According to one-shot HSE06 on r2SCAN+rVV10 orbitals and geometries, an isolated slab with 6 metal-atom layers built from bulk antipolar Pbca HfO₂ in the (001) orientation (indexing cell 10.0 Å × 5.2 Å × 5.0 Å, HF uptake of 2 per 52 Å² per side) (remark: not checked against measurements; sensitive to the arrangement of H) has a change in ionization potential relative to the bare film (from the bulk VBM, averaged over both surfaces) of 0.48 eV.